Simulation summary

gas-phase dissociative ionization e⁻ + AuMe(PMe3) → Au(PMe3)⁺ + CH3 + 2 e⁻ by r2SCAN-D4//ωB97X-D3(BJ) (remark: not checked against measurements) -> E_th (thermochemical, 0 K) 8.72 eV